[MGGAC] In1 Ir1 O6 Sr2 in C2/m: magnetic moment = 0.2 μ_B/atom
[PET-MAD-S 1.6 (machine-learned potential)] Ca1 Li4 P2 in Cmmm: ΔEf = -0.7 eV/atom